Computed values

With r²SCAN+D3(BJ)+SOC, we obtain for the (100) surface plane of tetragonal silver tin selenide (AgSn₄Se₅) (I4/m) (thickness t = 9.2 Å) (remark: doubtful: it includes the strain energy of another functional's geometry) a surface energy per unit area of 0.40 J m-2. Calculations on the trigonal lithium hexafluorozirconate (101̄1) surface (thickness t = 12.6 Å) with PET-OMat-S (machine-learned potential) yield a surface energy per unit area of 0.32 J m-2.